DFT results

Calculations on Mn₃Co₅Ni₂ in No. 156 (in the unit cell of Mn₃Co₅Pd₂) with PBEsol (remark: doubtful) yield a net magnetic moment μ of 0.6 μ_B/atom.

With rVV10, we obtain for HfSeTe in P3m1 a density of states within about 0.2 eV of the Fermi energy of 0.185 states/eV per atom, a Fermi velocity averaged over the Fermi surface of 3.233 10⁵ m/s, a shear modulus (VRH average) of 20.02 GPa, a Hill-averaged Young's modulus of 49.50 GPa, a C11 of 85.50 GPa and a C12 of 17.78 GPa.